DFT results

PBEsol gives rock salt titanium(III) nitride (Fm$\bar{3}$m) a stiffness matrix element C44 of 168.1 GPa, a Poisson's ratio from the Hill-averaged bulk and shear moduli of 0.232, a speed of sound (longitudinal, polycrystalline) of 10.17 km s⁻¹, an isotropic aggregate V$_{S}$ of 6.007 km s⁻¹ and a Debye characteristic temperature from elastic data of 941.3 K. Experimentally, it has a C44 of 170 GPa (cubic), a Poisson's ratio of 0.25, a longitudinal speed of sound of 9.4 km/s (Brillouin scattering), a transverse speed of sound of 5.72 km/s (Brillouin scattering) and a Debye temperature of 636 K (B1, calorimetric, computed per mole of metal atoms, not per mole of all atoms, low-temperature specific heat). LDA predicts that GeSi4C5 (I-4) (remark: doubtful) has a conduction-band effective mass of 0.28 m_0. LDA predicts that Ga2NP (P-6m2) (remark: doubtful) has a near-Fermi-level density of states (DOS, window half-width ≈ 0.2 eV) of 0.115 states/eV per atom. PET-OMat-S (machine-learned potential) predicts that MgMnTe2 (P-3m1) (remark: not the ground state) has a volume of 25.8 A^3/atom. PBE gives RbOH (rubidium hydroxide) (Cmcm) a conduction-band effective mass of 0.48 m_0. WC predicts that ordered Cd$_{0.5}$Zn$_{0.5}$Se (R3m) has a volume of 25.1 A^3/atom. PBE+U predicts that CrFeSrF$_{7}$ (C2/c) has a ΔH$_{f}$ of -3.24 eV per atom. PBEsol predicts that Al$_{3}$PAsSb (Cm) has a volume of 24.0 A^3/atom.